With PBE0-D3(BJ)/SMD//B3LYP-D4, we obtain for the oxidation of the Si-Ge bond in the SiGe cluster model Si(OH)$_3$-Ge(GeH$_3$)$_3$ by aqueous peracetic acid (explicit solvation by 3 extra waters, 1 molar etchant, oxidation in more than one elementary step) (remark: this method missed its lab check; the change with temperature is unreliable; ωB97M-V's barriers for Ge and SiGe are far above those from measured etch rates) a log10 of the Eyring rate constant per bond (s⁻¹) at 80 °C and 1 M etchant of 1.2.

With r²SCAN, we obtain for Mn on Cu's site in CuAl2 in I4/mcm (θ phase structure, 96-site supercell) a maximum principal value of the elastic dipole P$_{ij}$ of 2.3 eV.

With RPBE on r2SCAN geometries, we obtain for a Fe interstitial defect in TiAlN$_2$ in I4$_1$/amd (alloy with ordered site occupancies) a Fe magnetic moment of 0.27 Bohr magnetons.

Calculations on a complex of Si substituting for Y and Zr substituting for Y in C-type Y$_2$O$_3$ (net charge -2, two Y sites with Y–O bond lengths of 2.25–2.33 Å (×6) and 2.28 Å (×6) respectively) with r²SCAN (remark: such values missed their lab check) yield an O 1s binding energy shift from the defect-free crystal in the initial-state approximation, for one atom 3.4 Å from the defect centre (lower value of 2 site types at this distance) of -1.25 eV, an initial-state chemical shift of the oxygen 1s binding energy, referenced to the perfect lattice, for the atom with the higher value of 2 distinct kinds lying 3.4 Å from the centre of the defect of -0.21 eV, an initial-state O 1s BE shift vs. pristine bulk (one atom, 4.4 Å from defect center) of -0.40 eV, an initial-state O 1s BE shift vs. pristine bulk (one atom, 4.5 Å from defect center) of -0.23 eV, an initial-state O 1s BE shift vs. pristine bulk (one atom, 4.8 Å from defect center) of -0.65 eV and an initial-state O 1s BE shift vs. pristine bulk (one atom, 5.1 Å from defect center) of -0.66 eV.

With r2SCAN+rVV10, we obtain for amorphous HfO2 with 6.7 OH per nm², after adsorbing 1.7 HCl per nm² (1.20 nm² cell) (remark: a rebuilt layer, which a real surface needn't reach; one patch of a glass that a learned potential made) a highest occupied state of the slab's upper half relative to the vacuum level of -6.63 eV and a CBM of the slab's upper half vs. vacuum of -2.19 eV.

With transition-state theory with Eckart tunneling on PW6B95-D3(BJ)//ωB97X-D3(BJ), we obtain for the gas-phase silylation WH2Cp2 + SiHCl3 → WH(SiCl3)Cp2 + H2 (remark: not checked against measurements) a log10 of the high-pressure-limit rate constant (cm³ molecule⁻¹ s⁻¹) at 100 °C of -34.7, a log10 of the high-pressure-limit rate constant (cm³ molecule⁻¹ s⁻¹) at 200 °C of -30.4, a log10 of the high-pressure-limit rate constant (cm³ molecule⁻¹ s⁻¹) at 300 °C of -27.5 and a log10 of the high-pressure-limit rate constant (cm³ molecule⁻¹ s⁻¹) at 400 °C of -25.5.

With ωB97X-D3(BJ), we obtain for the reactant complex of the gas-phase abstraction RhH(CO)4 + Br → Rh(CO)4 + HBr (doublet) a d(Rh–H) for the bond broken by the reaction of 1.56 Å, a Mayer bond order of the Rh–H bond broken in the reaction of 0.84, a Br-H internuclear distance for the bond formed in going from reactants to products of 3.11 Å and a Mayer bond order of the Br–H bond formed in the reaction of 0.00.

Calculations on a single Sn adatom on clean TaC(100) (adsorbed without reacting with the surface) with GGA-PBEsol (remark: the same calculation in r2SCAN+rVV10 missed its lab check; the program warned about an electronic state) yield an E$_b$ = E$_{slab}$ + E$_{atom}$ − E$_{slab}$+atom of 3.79 eV.

With r²SCAN, we obtain for a Ga atom (bonded to 4 O; 3.83 Å from the defect) at an O vacancy with one H 3.4 Å away (charge -1; as H on metal; the missing O was bonded to 2 Ga and 2 Zn; the metals nearest to the vacant site are Zn at 1.3 Å, Zn at 1.6 Å, Ga at 2.3 Å, In at 2.8 Å and Ga at 3.2 Å) in melt-quenched amorphous InGaZnO$_4$ (quench rate 3 K/ps) (remark: not checked against measurements; a learned potential made the glass; it may ionize in a larger cell; metals trap two of the electrons, and in HSE06 such forms are almost never as stable as charge +1; without the cell's charged background, about 0.2 eV higher per unit of positive charge; with the core hole its sign may differ) an initial-state gallium 1s core-electron binding energy minus its mean value in the film without defects of -0.22 eV and a change in the atom's initial-state Ga 1s binding energy on introducing the defect of -0.10 eV.

Calculations on randomly distributed substitutional Nb on W sites in W in Im$\bar{3}$m (concentration of 12.0 per 100 host sites) with GGA-PBEsol yield a d$_{min}$(Nb–Nb) of 2.74 Å, a closest Nb···W contact of 2.71 Å and a d$_{min}$(W–W) of 2.68 Å.

With PBE0-D3(BJ)//ωB97X-D3(BJ), we obtain for the ionizing electron–Cr(CO)$_5$(OH$_2$) collision in the gas phase that yields the Cr(CO)$_4$(OH$_2$) cation, a neutral CO fragment and 2 free electrons (remark: not checked against measurements; the double hybrid and the other functionals disagree; a ground state's spin is unsure) a thermodynamic threshold (T = 0 K) of 8.44 eV.

Calculations on the etch step (*Si)Ge(OH)3 + H2O(g) + H2O(g) → *SiH + Ge(OH)4(g) + H2O(g) (H2O breaking the last Ge-Si back bond, with a second H2O as the proton's relay; once the site has reacted with 2 H2O) on hydrogen-passivated Si$_{0.5}$Ge$_{0.5}$(100)-2×1 surface with a single H bonded to every dimer atom (initial d(Ge-O) = 1.78, 1.79, 1.80 Å and d(Ge-Si) = 2.39 Å at the reacting Ge, 2.39 Å bond broken, cell area 1.22 nm²) with r2SCAN+rVV10 (remark: this method missed its lab check on barriers; a lower path may exist; one random arrangement of the alloy) yield an E$_{act}$ (adsorbed reactants → TS) of 1.94 eV, a transition-state energy relative to the separated reactants of 0.82 eV and a maximum energy increase from any state to any later state along the reaction path, counting desorption of 1.94 eV.